Calculated properties

HSE06 ΔSCF on r2SCAN+rVV10 geometries predicts that a Si atom (in C3H9ClSbSiTe; bonded to 3 C and Te) of the adsorbed product of the step O-SbCl2* + Te(SiMe3)2 → O-SbCl(Te(SiMe3))* + SiMe3Cl (earlier: SbCl3 binds at O-H and loses Cl as HCl) on low-cristobalite SiO<sub>2</sub> (101) facet terminated by single silanols at 4.9/nm² (coverage = 0.61/nm2) (remark: not checked against measurements; the product may have lower forms; less sure, as electrons probably drifted into a level that the hole pulls down) has a core-level Si 2p3/2 binding-energy shift (relative to Si bonded to 3 C and Te in gaseous Te(SiMe3)2) of -0.11 eV.